First-principles data

According to RPA@r2SCAN, Zr₂Ag₂AlGa (P6̄m2, #187) (remark: doubtful: the cell and its end members may not have kept one structure) has an energy of mixing from ZrAgAl and ZrAgGa in the P-6m2 structure of -2.817 meV/atom.